Relaxed structures from a DFT study of C on B's site next to C on N's site in BN (P63/mmc); at the measured lattice

They can include metastable forms, forms that only their symmetry keeps from distorting, and reference structures, such as a clean host or a free molecule. Many lattices were held, and may come from another functional. Learned potentials proposed many of the starting structures, and made any amorphous part.

A supercell with the defect (83 B, 2 C and 83 N atoms, charge +1, net moment 1 μB), relaxed in HSE06:
168
Lattice="-8.764 6.5056 -6.661 -8.764 6.5056 6.661 8.764 6.5056 -6.661" pbc="T T T"
C -0.057 11.631 -11.657
C -1.296 12.346 -11.657
N -1.273 13.709 -11.657
B -6.261 9.406 -8.325
B -3.758 9.405 -8.329
B -1.252 9.405 -8.332
B 1.252 9.405 -8.334
B 3.756 9.406 -8.331
N -5.009 10.128 -8.329
N -2.505 10.129 -8.337
N -0.001 10.128 -8.338
N 2.503 10.129 -8.335
B -5.01 11.574 -8.327
B -2.505 11.574 -8.326
B 0 11.574 -8.331
N -6.261 12.297 -8.325
N -3.757 12.297 -8.333
N -1.253 12.297 -8.336
B -6.261 13.743 -8.323
B -3.757 13.743 -8.324
B -1.253 13.744 -8.326
N -5.008 14.465 -8.325
N -2.504 14.465 -8.332
B -5.008 15.912 -8.321
N -6.261 16.634 -8.318
N -6.251 5.104 -4.996
N -3.746 5.099 -4.996
N -1.243 5.099 -4.997
N 1.263 5.099 -4.997
N 3.772 5.1 -4.996
N 6.299 5.14 -4.996
B -4.99 5.824 -4.996
B -2.493 5.822 -4.996
B 0.007 5.822 -4.996
B 2.507 5.822 -4.996
B 4.995 5.839 -4.996
B -7.468 5.859 -4.996
N -7.486 7.284 -4.996
N -4.994 7.269 -4.996
N -2.494 7.268 -4.997
N 0.006 7.268 -4.997
N 2.505 7.266 -4.997
N 5 7.267 -4.996
B -8.742 7.969 -4.996
B -6.229 8.006 -4.996
B -3.74 7.993 -4.996
B -1.244 7.992 -4.997
B 1.251 7.993 -4.997
B 3.739 7.996 -4.996
B 6.234 7.983 -4.996
N -8.768 9.402 -4.996
N -6.247 9.439 -4.996
N -3.746 9.438 -4.997
N -1.245 9.438 -4.997
N 1.256 9.437 -4.997
N 3.755 9.432 -4.996
B -10.016 10.14 -4.996
B -7.505 10.143 -4.996
B -4.993 10.163 -4.996
B -2.495 10.162 -4.997
B 0.004 10.162 -4.997
B 2.502 10.162 -4.996
N -10.014 11.579 -4.996
N -7.51 11.584 -4.996
N -5 11.604 -4.996
N -2.497 11.607 -4.997
N 0.006 11.607 -4.997
B -8.76 12.303 -4.996
B -6.255 12.314 -4.996
B -3.749 12.329 -4.996
B -1.245 12.33 -4.997
N -8.762 13.749 -4.996
N -6.257 13.76 -4.996
N -3.752 13.775 -4.997
N -1.246 13.776 -4.997
B -10.02 14.451 -4.996
B -7.508 14.471 -4.996
B -5.006 14.491 -4.996
B -2.498 14.497 -4.997
N -10.023 15.901 -4.996
N -7.517 15.923 -4.996
N -5.012 15.942 -4.996
B -8.78 16.599 -4.996
B -6.26 16.66 -4.996
B -2.505 2.901 -1.666
B -0.001 2.901 -1.662
N -3.757 3.623 -1.667
N -1.253 3.623 -1.661
N 1.251 3.623 -1.661
B -6.259 5.069 -1.671
B -3.756 5.069 -1.667
B -1.253 5.07 -1.664
B 1.251 5.069 -1.663
N -7.513 5.791 -1.675
N -5.009 5.791 -1.669
N -2.505 5.792 -1.663
N -0.001 5.792 -1.661
B -7.512 7.238 -1.669
B -5.009 7.237 -1.666
B -2.505 7.237 -1.663
B -0.001 7.237 -1.662
N -8.765 7.96 -1.676
N -6.261 7.96 -1.668
N -3.757 7.96 -1.662
N -1.253 7.96 -1.659
N 1.252 7.96 -1.659
B -11.269 9.407 -1.665
B -8.765 9.407 -1.668
B -6.261 9.406 -1.666
B -3.758 9.405 -1.662
B -1.252 9.405 -1.66
B 1.252 9.405 -1.658
N -12.521 10.129 -1.664
N -10.017 10.128 -1.67
N -7.513 10.128 -1.669
N -5.009 10.128 -1.662
N -2.505 10.129 -1.654
N -0.001 10.128 -1.654
B -15.023 11.574 -1.659
B -12.52 11.575 -1.663
B -10.017 11.575 -1.667
B -7.513 11.574 -1.668
B -5.01 11.574 -1.665
B -2.505 11.574 -1.665
B 0 11.574 -1.661
N -13.773 12.297 -1.661
N -11.269 12.297 -1.667
N -8.765 12.297 -1.669
N -6.261 12.297 -1.666
N -3.757 12.297 -1.659
N -1.253 12.297 -1.655
B -13.773 13.743 -1.664
B -11.269 13.743 -1.667
B -8.764 13.743 -1.669
B -6.261 13.743 -1.669
B -3.757 13.743 -1.667
B -1.253 13.744 -1.666
N -15.025 14.465 -1.662
N -12.521 14.466 -1.668
N -10.017 14.466 -1.672
N -7.512 14.466 -1.672
N -5.008 14.465 -1.667
N -2.504 14.465 -1.659
N -2.502 2.907 1.665
B -3.759 3.642 1.665
N -6.255 5.1 1.664
N -3.754 5.083 1.665
B -7.507 5.824 1.664
B -5.003 5.818 1.665
B -2.504 5.797 1.665
N -2.506 7.243 1.665
N -7.503 7.27 1.664
N -4.997 7.267 1.665
B -8.757 7.992 1.664
B -6.252 7.989 1.665
B -3.746 7.983 1.665
N -11.264 9.437 1.664
N -8.755 9.438 1.664
N -6.246 9.438 1.665
N -3.735 9.447 1.665
B -2.481 10.14 1.665
B -12.515 10.158 1.665
B -10.009 10.159 1.665
B -7.504 10.159 1.665
B -5 10.158 1.665
N -7.513 5.791 5.006
B -7.512 7.238 5
N -8.765 7.96 5.006
